Crystal  Space group  System  Functional  Result
MgNi2Si2  I4/mmm  -  PBEsol  density of states within about 0.4 eV of the Fermi level 0.478 states/eV per atom
Ba2LaFe3O9  P-3m1  neutral iron monovacancy (site 1 of 2), 45-atom supercell  vdW-DF-C09  density of states within about 0.4 eV of the Fermi level 0.239 states/eV per atom; spin polarisation near the Fermi level -24.31 %; net spin moment of the cell 27.24 μB; largest spin moment on one atom 3.049 μB
Au2InSn2Sb  R3m  -  vdW-DF-cx  density of states within about 0.4 eV of the Fermi level 0.417 states/eV per atom
Ag5Sn2  P-1  zinc replacing silver (next to 8 Ag and 4 Sn), 1/20 substitution  HSE06  density of states within about 0.4 eV of the Fermi level 0.260 states/eV per atom
Co (cobalt)  Fm-3m  substitutional hafnium, with 12.5% hafnium  LDA  density of states within about 0.4 eV of the Fermi level 1.413 states/eV per atom; spin polarisation near the Fermi level -25.69 %; net spin moment of the cell 7.815 μB; largest spin moment on one atom 1.332 μB
Pt5SSe9  P3m1  neutral selenium monovacancy (site 9 of 9), 60-atom supercell  r²SCAN  density of states within about 0.4 eV of the Fermi level 0.212 states/eV per atom
TaNi14Ga  P4/mmm  neutral nickel monovacancy (site 2 of 5), 32-atom supercell  r²SCAN+rVV10  density of states within about 0.4 eV of the Fermi level 0.895 states/eV per atom; spin polarisation near the Fermi level -63.56 %; net spin moment of the cell 12.97 μB; largest spin moment on one atom 0.976 μB
Y6GeP2Se3  P-1  neutral Se interstitial, 36-atom cell  r²SCAN  density of states within about 0.4 eV of the Fermi level 0.280 states/eV per atom
Ca2MgZn4Ge3  P-4m2  -  PBEsol  density of states within about 0.4 eV of the Fermi level 0.213 states/eV per atom
LaZn3Si  Fmm2  -  HSE06  density of states within about 0.4 eV of the Fermi level 0.217 states/eV per atom; shear modulus (Hill average) 62.74 GPa; Young's modulus (Hill average) 149.0 GPa; Poisson's ratio (Hill average) 0.188; longitudinal speed of sound in a polycrystal 5.085 km/s; transverse speed of sound in a polycrystal 3.154 km/s
NbMoNi2Al4  P-4m2  -  r²SCAN+SOC  density of states within about 0.4 eV of the Fermi level 0.818 states/eV per atom
Ca2Zn4Ga3Al  C222  -  PBEsol  density of states within about 0.4 eV of the Fermi level 0.330 states/eV per atom